DFT results

[SOGGA11] ZrSiC2 (space group P3m1) (remark: without LO-TO splitting): highest phonon wavenumber at q = 0 (without LO–TO splitting) = 778 cm-1
[BEEF-vdW] orthorhombic Ni2Nb3Ta (space group Amm2), -0.8% biaxial strain in the (100) plane: computed energy band gap = 0.00 eV
[DFT-LDA] rhombohedral magnesium telluride (MgTe) (space group R-3m), -3% uniaxial strain along [11-20], other dimensions held: computed energy band gap = 2.02 eV; vs lab value: unstrained MgTe (zincblende, F-43m): band gap = 3.4 eV (direct, low temperature)
[DFT (PBEsol)] tetragonal ZnIn2Zr3 (space group P4/mmm): lowest zone-centre optic mode frequency (negative when imaginary) = 75.73 cm-1, phonon-limited basal-plane resistivity at room temperature = 19.87 uOhm cm, phonon-limited resistivity along the c axis at room temperature = 89.56 uOhm cm, e-ph coupling constant = 0.334, electronic MFP λ_e (T = 300 K) = 7.138 nm